Relaxed structures from a DFT study of As on Ga's site at the As core of the Frank partial of vacancy type in GaAs (F-43m)

They can include metastable forms and reference structures, such as a clean host or a free molecule. Learned potentials proposed many of the starting structures, and made any amorphous part.

The host after the guest has left (308 As and 308 Ga atoms), relaxed in r2SCAN:
616
Lattice="21.3215 -21.2769 -1.8854 20.0624 21.2769 1.9412 0 0 16.0337" pbc="T T T"
Ga 10.265 -3.676 -0.068
Ga 26.328 -11.055 0.036
As 26.307 -8.59 0.048
Ga 28.541 -7.589 0.033
Ga 14.817 -7.394 0.047
Ga 7.856 -6.657 0.042
As 21.714 -5.311 0.048
As 28.506 -5.183 0.041
As 14.845 -4.959 0.037
Ga 24.016 -4.546 0.048
Ga 17.195 -4.34 0.044
As 7.896 -4.19 0.029
Ga 3.349 -2.978 0.031
As 24.103 -2.11 0.037
As 17.25 -1.919 0.049
Ga 29.539 -1.685 0.042
Ga 19.564 -1.174 0.044
Ga 26.364 -1.218 0.028
Ga 12.679 -0.828 0.02
As 3.49 -0.498 0.045
As 19.111 -18.339 0.092
Ga 21.499 -17.577 0.093
As 21.606 -15.115 0.073
Ga 23.972 -14.34 0.06
Ga 16.954 -14.101 0.078
As 23.998 -11.876 0.058
As 17.012 -11.637 0.069
Ga 19.36 -10.951 0.067
Ga 12.434 -10.411 0.075
As 19.389 -8.5 0.058
As 12.449 -7.956 0.079
Ga 21.713 -7.758 0.058
As 33.072 -7.44 0.077
Ga 35.274 -6.253 0.081
Ga 30.553 -3.865 0.057
As 35.281 -3.726 0.07
Ga 37.639 -2.847 0.067
As 37.712 -0.35 0.054
As 12.757 1.471 0.775
As 11.57 4.779 1.607
As 11.323 -4.49 2.044
Ga 27.411 -4.373 2.047
As 4.502 -3.845 2.034
As 20.689 -2.019 2.043
As 27.724 -1.942 2.043
Ga 22.998 -1.251 2.044
Ga 16.084 -1.081 2.027
As 34.068 -0.294 2.048
Ga 4.809 0.309 2.015
Ga 31.874 1.001 2.033
As 22.983 1.178 2.032
As 16.254 1.315 2.023
Ga 25.292 1.956 2.031
Ga 18.521 2.101 2.021
As 4.966 2.809 1.988
As 32.157 3.483 2.023
Ga 7.369 3.593 2.016
Ga 34.543 4.035 2.026
As 25.294 4.363 2.02
As 18.506 4.53 2.001
Ga 27.641 4.928 2.019
Ga 13.982 5.276 1.955
Ga 20.803 5.305 2.007
As 7.365 6.167 1.995
As 34.658 6.521 2.013
As 27.723 7.36 2.006
As 14.077 7.676 2.022
As 20.836 7.743 1.997
Ga 30.103 7.861 2.009
Ga 23.152 8.477 2
Ga 16.324 8.596 2.01
As 9.536 10.04 1.958
As 30.126 10.318 1.998
As 23.182 10.919 1.989
As 16.306 11.036 1.986
Ga 11.693 11.342 1.983
Ga 25.522 11.594 1.991
Ga 18.61 11.867 1.986
As 25.555 14.039 1.978
As 18.635 14.323 1.972
Ga 20.973 15.098 1.975
As 21.04 17.557 1.963
As 22.685 -18.404 2.1
Ga 17.942 -17.487 2.095
As 25.12 -15.143 2.086
As 18.076 -15.009 2.081
Ga 20.44 -14.277 2.08
Ga 27.457 -14.283 2.089
As 20.498 -11.814 2.071
As 27.485 -11.777 2.074
As 13.555 -11.338 2.069
Ga 22.839 -11.05 2.067
Ga 15.909 -10.719 2.072
Ga 29.675 -10.558 2.068
As 22.856 -8.59 2.061
As 15.931 -8.268 2.063
As 29.753 -8.104 2.066
Ga 25.169 -7.773 2.056
As 8.959 -7.575 2.051
Ga 18.28 -7.627 2.063
Ga 11.309 -6.975 2.053
Ga 31.894 -6.752 2.074
As 25.159 -5.319 2.051
As 18.3 -5.188 2.053
Ga 20.616 -4.457 2.053
As 31.886 -4.245 2.065
Ga 13.733 -4.137 2.058
Ga 6.889 -3.182 2.052
Ga 34.056 -2.92 2.065
As 13.712 -1.742 2.061
As 7.165 -0.672 2.062
Ga 38.952 0.459 2.054
Ga 9.455 7.576 2.084
As 12.594 1.718 3.271
Ga 14.956 2.111 3.903
As 19.968 20.876 3.949
As 12.453 -7.941 4.034
Ga 3.352 -2.954 4.027
As 17.241 -1.9 4.026
Ga 29.538 -1.685 4.025
Ga 19.556 -1.166 4.031
Ga 12.704 -0.616 4.034
As 3.501 -0.469 3.998
Ga 1.162 0.4 3.994
As 30.535 0.51 4.043
Ga 35.361 0.524 4.043
As 26.394 1.155 4.046
Ga 21.851 2.02 4.032
As 8.594 2.851 4.016
As 35.621 3.054 4.034
Ga 3.755 3.658 3.988
As 28.732 4.122 4.043
Ga 10.745 4.425 4.025
As 15.095 4.515 3.975
As 21.897 4.454 4.019
Ga 31.122 4.482 4.039
Ga 24.207 5.194 4.036
Ga 17.369 5.354 3.992
As 31.214 6.939 4.019
Ga 33.581 7.48 4.021
As 24.266 7.623 4.004
As 17.443 7.785 4.008
Ga 12.814 8.236 4.019
Ga 26.608 8.273 3.99
Ga 19.737 8.588 4.009
As 12.872 10.693 3.995
As 26.641 10.706 3.989
As 19.75 11.035 3.991
Ga 29.016 11.243 4
Ga 15.11 11.766 3.989
Ga 22.075 11.795 3.992
As 15.142 14.25 3.973
As 22.119 14.251 3.98
Ga 24.472 14.96 3.986
Ga 17.46 15.128 3.973
As 17.5 17.599 3.96
Ga 19.868 18.398 3.962
As 19.11 -18.34 4.104
Ga 21.497 -17.58 4.107
As 21.586 -15.118 4.095
Ga 23.94 -14.34 4.097
Ga 16.959 -14.107 4.086
As 23.976 -11.876 4.085
As 17.017 -11.641 4.074
As 30.832 -11.18 4.094
Ga 19.368 -10.954 4.079
Ga 26.291 -11.036 4.087
Ga 12.441 -10.396 4.056
As 26.295 -8.576 4.075
As 19.395 -8.503 4.067
Ga 21.721 -7.762 4.069
Ga 28.52 -7.561 4.079
Ga 14.82 -7.382 4.074
As 33.068 -7.422 4.086
Ga 7.866 -6.641 4.058
Ga 35.274 -6.245 4.085
As 21.72 -5.314 4.058
As 28.496 -5.164 4.066
As 14.846 -4.945 4.076
Ga 24.024 -4.553 4.061
Ga 17.193 -4.322 4.053
As 7.915 -4.167 4.061
Ga 30.553 -3.863 4.07
As 35.279 -3.72 4.069
Ga 10.277 -3.613 4.139
Ga 37.637 -2.843 4.074
As 24.105 -2.116 4.053
Ga 26.367 -1.226 4.057
As 37.711 -0.347 4.058
Ga 8.338 0.24 4.123
As 19.549 1.267 4.056
As 10.665 6.953 4.075
As 10.379 -1.178 4.771
Ga 28.61 1.832 4.8
As 11.408 -4.65 6.048
Ga 13.736 -3.979 6.05
As 4.482 -3.836 6.034
Ga 6.849 -3.129 6.037
As 20.659 -2.024 6.047
As 13.842 -1.522 6.039
Ga 22.972 -1.26 6.049
Ga 16.194 -1.017 6.04
As 6.953 -0.577 6.025
Ga 4.677 0.361 6.018
Ga 31.934 0.88 6.044
As 22.936 1.169 6.035
As 16.021 1.387 6.028
Ga 25.215 1.918 6.036
Ga 18.36 2.122 6.029
As 4.944 2.846 6
As 32.156 3.419 6.031
As 11.973 3.579 6.006
Ga 7.35 3.684 6.003
Ga 34.531 4.026 6.038
As 25.329 4.347 6.024
As 18.472 4.546 6.017
Ga 13.88 5.099 6.01
Ga 27.663 5.063 6.023
Ga 20.782 5.296 6.019
As 7.325 6.239 5.99
As 34.66 6.513 6.028
As 14.007 7.536 5.999
As 27.709 7.459 6.013
Ga 9.433 7.639 5.994
As 20.856 7.737 6.007
Ga 30.107 7.881 6.016
Ga 16.255 8.531 6.001
Ga 23.168 8.483 6.009
As 30.136 10.333 6.006
As 23.191 10.924 5.997
As 16.285 10.99 5.989
Ga 11.674 11.371 5.984
Ga 25.536 11.585 6
Ga 18.593 11.849 5.99
As 25.568 14.039 5.991
As 18.629 14.312 5.978
Ga 20.97 15.099 5.979
As 21.043 17.561 5.966
As 22.685 -18.404 6.118
Ga 17.943 -17.486 6.107
As 25.12 -15.143 6.113
As 18.075 -15.007 6.098
Ga 20.44 -14.277 6.105
Ga 27.456 -14.282 6.115
As 20.499 -11.814 6.09
As 27.485 -11.776 6.105
As 13.545 -11.317 6.073
Ga 22.84 -11.049 6.099
Ga 15.909 -10.736 6.077
Ga 29.675 -10.556 6.115
As 22.857 -8.589 6.081
As 15.935 -8.291 6.065
As 29.754 -8.102 6.095
Ga 25.17 -7.773 6.09
As 8.98 -7.578 6.056
Ga 18.278 -7.629 6.068
Ga 11.362 -7.084 6.059
Ga 31.892 -6.746 6.093
As 25.161 -5.318 6.073
As 18.296 -5.191 6.056
Ga 20.61 -4.461 6.058
Ga 27.415 -4.373 6.082
As 31.884 -4.237 6.08
Ga 34.07 -2.935 6.076
As 27.745 -1.943 6.064
As 34.128 -0.324 6.057
Ga 38.96 0.457 6.063
As 10.379 -1.176 7.302
Ga 28.609 1.834 7.273
Ga 10.274 -3.608 7.949
Ga 8.335 0.241 7.926
As 10.666 6.953 7.917
Ga 7.866 -6.639 8.047
As 14.844 -4.948 8.028
As 7.914 -4.165 8.02
Ga 3.355 -2.954 8.038
Ga 26.363 -1.218 8.048
Ga 12.708 -0.622 8.042
As 3.503 -0.469 8.041
Ga 1.163 0.4 8.031
As 30.532 0.512 8.043
As 26.392 1.162 8.031
As 19.549 1.267 8.007
Ga 21.851 2.021 8.034
As 8.594 2.851 7.994
As 35.622 3.051 8.043
Ga 3.755 3.658 8.007
As 28.733 4.129 8.009
Ga 10.747 4.425 7.986
As 15.094 4.514 8.048
As 21.897 4.455 8.022
Ga 31.124 4.483 8.019
Ga 24.207 5.195 8.009
Ga 17.368 5.353 8.037
As 31.214 6.94 8.019
Ga 33.577 7.494 8.024
As 24.266 7.624 8.018
As 17.443 7.784 7.998
Ga 12.815 8.236 7.976
Ga 26.609 8.272 8.035
Ga 19.738 8.588 8.001
As 12.875 10.694 7.974
As 26.642 10.705 8.014
As 19.752 11.036 7.993
Ga 29.015 11.243 8.009
Ga 15.112 11.771 7.984
Ga 22.076 11.797 7.997
As 15.143 14.256 7.976
As 22.118 14.254 7.985
Ga 24.468 14.967 7.986
Ga 17.463 15.133 7.978
As 17.504 17.605 7.966
Ga 19.876 18.406 7.968
As 19.994 20.883 7.955
As 19.111 -18.339 8.114
Ga 21.5 -17.577 8.121
As 21.606 -15.115 8.116
Ga 23.972 -14.34 8.134
Ga 16.955 -14.103 8.098
As 23.998 -11.876 8.112
As 17.013 -11.639 8.086
Ga 26.328 -11.054 8.138
Ga 19.361 -10.951 8.089
Ga 12.435 -10.404 8.086
As 26.308 -8.589 8.103
As 19.39 -8.5 8.075
As 12.45 -7.947 8.087
Ga 21.714 -7.757 8.08
Ga 28.54 -7.587 8.124
Ga 14.817 -7.385 8.052
As 33.072 -7.439 8.092
Ga 35.274 -6.252 8.095
As 21.715 -5.31 8.065
As 28.506 -5.182 8.094
Ga 24.016 -4.545 8.071
Ga 17.191 -4.324 8.055
Ga 30.553 -3.864 8.091
As 35.281 -3.725 8.085
Ga 37.638 -2.846 8.083
As 24.102 -2.109 8.054
As 17.24 -1.902 8.058
Ga 29.539 -1.684 8.066
Ga 19.555 -1.166 8.058
As 37.711 -0.349 8.07
Ga 35.362 0.521 8.069
Ga 14.958 2.111 8.15
As 12.597 1.712 8.788
Ga 9.456 7.577 9.905
As 11.324 -4.491 10.049
Ga 13.734 -4.14 10.044
As 4.501 -3.846 10.039
Ga 6.888 -3.183 10.025
As 13.714 -1.745 10.02
As 7.165 -0.674 9.99
Ga 4.809 0.308 10.023
As 22.982 1.182 10.04
As 16.256 1.315 10.033
Ga 25.29 1.96 10.043
Ga 18.523 2.102 10.039
As 4.965 2.809 10.013
As 32.158 3.482 10.039
Ga 7.367 3.592 9.989
Ga 34.544 4.034 10.043
As 25.294 4.366 10.03
As 18.507 4.531 10.032
Ga 27.642 4.928 10.032
Ga 20.804 5.307 10.03
As 7.365 6.168 9.985
As 34.658 6.52 10.031
As 27.724 7.361 10.023
As 14.076 7.677 9.977
As 20.839 7.745 10.017
Ga 30.105 7.862 10.025
Ga 23.155 8.482 10.018
Ga 16.324 8.597 9.991
As 9.537 10.042 9.999
As 30.129 10.318 10.013
As 23.187 10.925 10.004
As 16.309 11.038 9.99
Ga 11.694 11.344 9.98
Ga 25.528 11.603 10.006
Ga 18.613 11.871 9.994
As 25.565 14.051 9.991
As 18.64 14.327 9.984
Ga 20.978 15.107 9.987
As 21.047 17.567 9.976
As 22.695 -18.41 10.123
Ga 17.94 -17.488 10.115
As 25.193 -15.16 10.137
As 18.072 -15.01 10.105
Ga 20.435 -14.278 10.111
Ga 27.581 -14.336 10.144
As 20.492 -11.814 10.096
As 27.564 -11.821 10.139
As 13.553 -11.337 10.08
Ga 22.83 -11.046 10.103
Ga 15.906 -10.719 10.083
As 22.851 -8.587 10.087
As 15.928 -8.267 10.069
As 29.792 -8.186 10.116
Ga 25.163 -7.767 10.096
As 8.959 -7.575 10.057
Ga 18.276 -7.625 10.074
Ga 11.309 -6.975 10.062
Ga 31.895 -6.775 10.104
As 25.154 -5.313 10.078
As 18.297 -5.187 10.06
Ga 20.612 -4.454 10.065
Ga 27.406 -4.362 10.085
As 31.893 -4.26 10.087
Ga 34.057 -2.926 10.083
As 20.687 -2.016 10.052
As 27.721 -1.933 10.07
Ga 22.994 -1.246 10.057
Ga 16.086 -1.081 10.055
As 34.068 -0.297 10.065
Ga 38.953 0.459 10.071
Ga 31.876 1 10.051
Ga 13.981 5.277 10.065
Ga 29.82 -10.675 10.235
As 11.568 4.779 10.403
As 12.759 1.469 11.279
As 10.864 6.829 11.743
As 12.451 -7.95 12.043
Ga 3.345 -2.979 12.035
As 17.251 -1.917 12.038
Ga 29.541 -1.689 12.043
Ga 19.565 -1.173 12.047
As 3.488 -0.5 11.995
Ga 1.16 0.394 12.009
Ga 21.864 2.02 12.047
Ga 15.05 2.131 11.954
As 8.529 2.536 11.989
Ga 10.995 3.01 11.973
Ga 3.773 3.639 12.02
As 21.913 4.453 12.031
Ga 24.219 5.196 12.05
Ga 17.401 5.357 12.04
As 31.213 6.939 12.035
Ga 33.578 7.48 12.035
As 24.266 7.625 12.022
As 17.421 7.789 12.016
Ga 12.879 8.307 11.97
Ga 26.608 8.275 12.006
Ga 19.724 8.587 12.022
As 12.884 10.744 12.002
As 26.641 10.707 12.004
As 19.744 11.035 12.005
Ga 29.017 11.243 12.012
Ga 15.124 11.78 11.992
Ga 22.071 11.794 12.006
As 22.117 14.25 11.994
As 15.151 14.26 11.984
Ga 24.471 14.959 11.997
Ga 17.466 15.133 11.986
As 17.503 17.603 11.974
Ga 19.871 18.4 11.976
As 19.969 20.877 11.962
As 19.113 -18.341 12.121
Ga 21.501 -17.584 12.124
As 21.605 -15.121 12.112
Ga 23.97 -14.348 12.115
Ga 16.95 -14.105 12.102
As 23.99 -11.882 12.102
As 17.007 -11.639 12.09
Ga 26.317 -11.062 12.104
Ga 19.355 -10.951 12.094
Ga 12.439 -10.402 12.069
As 26.308 -8.593 12.092
As 19.385 -8.5 12.082
Ga 21.708 -7.756 12.085
Ga 28.541 -7.583 12.096
Ga 14.818 -7.391 12.081
As 33.092 -7.433 12.103
Ga 7.856 -6.66 12.063
Ga 35.283 -6.247 12.101
As 21.711 -5.309 12.073
As 28.503 -5.181 12.083
As 14.847 -4.957 12.069
Ga 24.012 -4.543 12.077
Ga 17.195 -4.337 12.066
As 7.897 -4.193 12.052
Ga 30.555 -3.87 12.087
As 35.286 -3.723 12.085
Ga 37.641 -2.843 12.09
As 24.099 -2.107 12.068
Ga 26.36 -1.217 12.073
Ga 12.68 -0.828 12.055
As 37.712 -0.348 12.074
Ga 8.224 0.049 12.118
As 30.536 0.507 12.06
Ga 35.361 0.521 12.06
As 26.392 1.163 12.06
As 19.565 1.259 12.064
As 35.619 3.052 12.052
As 28.732 4.121 12.057
As 15.117 4.522 12.054
Ga 31.122 4.482 12.055
Ga 10.266 -3.68 12.157
As 10.339 -1.261 12.79
Ga 28.61 1.831 12.815
Ga 29.82 -10.681 13.98
As 6.887 -0.721 14.042
Ga 4.635 0.278 14.035
As 16.071 1.345 14.045
Ga 18.406 2.108 14.047
As 4.947 2.742 14.017
Ga 7.371 3.445 14.02
As 32.154 3.418 14.048
As 11.561 4.118 14.025
As 25.334 4.348 14.041
As 18.52 4.533 14.033
Ga 27.666 5.063 14.039
Ga 13.86 5.163 14.026
Ga 20.818 5.296 14.036
As 7.482 5.938 14.008
Ga 10.009 6.08 14.019
As 34.653 6.513 14.044
As 27.708 7.459 14.029
As 13.974 7.593 14.015
As 20.844 7.736 14.023
Ga 30.105 7.882 14.032
Ga 16.248 8.544 14.017
Ga 23.159 8.48 14.025
As 9.792 9.739 13.993
As 30.132 10.334 14.022
As 23.183 10.919 14.013
As 16.28 11.001 14.005
Ga 11.633 11.358 13.999
Ga 25.528 11.576 14.015
Ga 18.589 11.848 14.006
As 25.557 14.027 14.004
As 18.625 14.309 13.994
Ga 20.965 15.09 13.994
As 21.036 17.552 13.98
As 22.695 -18.411 14.129
Ga 17.94 -17.486 14.121
As 25.194 -15.161 14.098
As 18.071 -15.007 14.108
Ga 20.435 -14.277 14.108
Ga 27.581 -14.337 14.094
As 20.492 -11.812 14.098
As 27.563 -11.823 14.074
As 13.541 -11.317 14.091
Ga 22.83 -11.045 14.097
Ga 15.903 -10.733 14.094
As 22.851 -8.585 14.088
As 15.928 -8.288 14.083
As 29.793 -8.189 14.078
Ga 25.164 -7.767 14.085
As 8.969 -7.585 14.073
Ga 18.273 -7.633 14.085
Ga 11.357 -7.121 14.077
Ga 31.893 -6.771 14.096
As 25.156 -5.312 14.079
As 18.293 -5.198 14.074
As 11.41 -4.698 14.065
Ga 20.607 -4.463 14.076
Ga 27.409 -4.363 14.079
As 31.891 -4.254 14.092
Ga 13.747 -4.054 14.068
As 4.45 -3.879 14.051
Ga 6.817 -3.229 14.054
Ga 34.071 -2.942 14.091
As 20.662 -2.027 14.065
As 27.741 -1.935 14.07
As 13.86 -1.61 14.056
Ga 22.973 -1.258 14.068
Ga 16.211 -1.061 14.058
As 34.128 -0.328 14.074
Ga 38.961 0.455 14.08
Ga 31.935 0.879 14.06
As 22.941 1.169 14.053
Ga 25.219 1.921 14.053
Ga 34.528 4.026 14.054
As 10.338 -1.259 15.316
Ga 28.609 1.834 15.289
Ga 8.222 0.05 15.966
As 26.393 1.162 16.049
As 19.565 1.257 16.034
Ga 3.774 3.638 16.01
As 28.731 4.128 16.028
As 15.117 4.52 16.003
As 21.912 4.451 16.044
Ga 31.122 4.483 16.036
Ga 24.218 5.193 16.029
Ga 17.399 5.354 16.023
As 31.211 6.94 16.036
Ga 33.573 7.494 16.041
As 24.263 7.621 16.033
As 17.419 7.785 16.022
Ga 19.721 8.582 16.021
As 12.884 10.742 16
As 26.635 10.7 16.031
As 19.738 11.028 16.013
Ga 29.008 11.238 16.026
Ga 15.123 11.782 16.014
Ga 22.063 11.782 16.015
As 22.099 14.234 16.003
As 15.15 14.264 15.997
Ga 24.447 14.935 16.003
Ga 17.467 15.136 15.998
As 17.507 17.606 15.984
Ga 19.879 18.401 15.986
As 19.995 20.878 15.972
Ga 1.16 0.393 16.051
As 30.532 0.512 16.058
Ga 35.362 0.521 16.084
Ga 21.864 2.017 16.055
Ga 15.046 2.13 16.131
As 8.529 2.537 16.057
Ga 10.998 3.005 16.079
As 35.62 3.051 16.058
Ga 12.883 8.306 16.059
Ga 26.605 8.268 16.051
As 10.87 6.824 16.291
